Computed values

PET-MAD-S 1.6 (machine-learned potential) run on PdHf₂S₆ in P1̄ finished: heat of formation = -1.22 eV/atom
r²SCAN run on Rh₁₂Nb₃Hf in Im3̄m finished: heat of formation = -0.64 eV/atom
r²SCAN run on Mg3Ag2Ga9 in Immm finished: heat of formation = -0.06 eV/atom
PBEsol run on TaMoVO₆ in P4̄2₁m finished: heat of formation = -2.45 eV/atom
LDA run on GaInSSe in Pmn2₁ finished: heat of formation = -0.56 eV/atom
TM run on Sn₂Tl₂Al₂La₃ in Cm finished: heat of formation = -0.54 eV/atom
MACE-MPA-0 (machine-learned potential) run on Al₂CuNi₃ in Cmmm finished: heat of formation = -0.43 eV/atom
PBEsol run on RhCuTi₃Zr₃Hf₄ in R3m finished: heat of formation = -0.10 eV/atom
r²SCAN+rVV10 run on FeNi2 in I4/mmm (remark: doubtful: it includes the strain energy of another functional's geometry) finished: heat of formation = -0.07 eV/atom
r²SCAN+D3(BJ) run on Sn₃Se₄S₂ in Cm finished: heat of formation = -0.48 eV/atom
r²SCAN run on Ga₂Zn₃Ag₂ in C2/m finished: heat of formation = 0.06 eV/atom
r²SCAN run on WVSi₄ in P4/mmm finished: heat of formation = -0.35 eV/atom
PBEsol run on K₂H₄CdCr₂O₁₀ in P1̄ finished: heat of formation = -1.64 eV/atom
MACE-MPA-0 (machine-learned potential) run on Ni₂Co₅Ir₃ in P3m1 finished: heat of formation = 0.08 eV/atom
r²SCAN+rVV10 run on Fe₄HfGe₆ in I4̄2m (remark: doubtful: it includes the strain energy of another functional's geometry) finished: heat of formation = -0.06 eV/atom
TM run on Pd₂K₄H₆BrCl in Imm2 (remark: doubtful: it includes the strain energy of another functional's geometry) finished: heat of formation = -0.59 eV/atom